Calculated properties

gaseous Ru(C6H6)(chd) (name: (benzene)(1,3-cyclohexadiene)ruthenium) was studied in G0W0@ωB97X-D3(BJ)//ωB97X-D3(BJ) (remark: not checked against measurements), where its binding energy of occupied level 13 (counted from the highest, with levels of like energy grouped) equals 13.7 eV, its binding energy of occupied level 14 (counted from the highest, with levels of like energy grouped) equals 14.9 eV, its binding energy of occupied level 15 (counted from the highest, with levels of like energy grouped) equals 15.1 eV, its binding energy of occupied level 16 (counted from the highest, with levels of like energy grouped) equals 15.2 eV, its binding energy of occupied level 17 (counted from the highest, with levels of like energy grouped) equals 15.8 eV and its binding energy of occupied level 18 (counted from the highest, with levels of like energy grouped) equals 16.2 eV.
Within G0W0@ωB97X-D3(BJ)//ωB97X-D3(BJ), gaseous YCp2Br (name: bromobis(cyclopentadienyl)yttrium) (remark: not checked against measurements) is found to have a binding energy of occupied level 13 (counted from the highest, with levels of like energy grouped) of 22.0 eV, a binding energy of occupied level 14 (counted from the highest, with levels of like energy grouped) of 22.6 eV, a binding energy of occupied level 15 (counted from the highest, with levels of like energy grouped) of 26.9 eV and a binding energy of occupied level 16 (counted from the highest, with levels of like energy grouped) of 32.0 eV.
Within G0W0@ωB97X-D3(BJ)//ωB97X-D3(BJ), gaseous IrI(CO)3 (name: tricarbonyliodoiridium) (remark: not checked against measurements) is found to have a binding energy of occupied level 13 (counted from the highest, with levels of like energy grouped) of 19.6 eV, a binding energy of occupied level 14 (counted from the highest, with levels of like energy grouped) of 19.9 eV, a binding energy of occupied level 15 (counted from the highest, with levels of like energy grouped) of 20.2 eV, a binding energy of occupied level 16 (counted from the highest, with levels of like energy grouped) of 20.8 eV, a binding energy of occupied level 17 (counted from the highest, with levels of like energy grouped) of 35.4 eV and a binding energy of occupied level 18 (counted from the highest, with levels of like energy grouped) of 36.1 eV.
gaseous SiMe2(OMe)2 (name: dimethoxydimethylsilane) was studied in G0W0@ωB97X-D3(BJ)//ωB97X-D3(BJ), where its binding energy of occupied level 13 (counted from the highest, with levels of like energy grouped) equals 17.5 eV.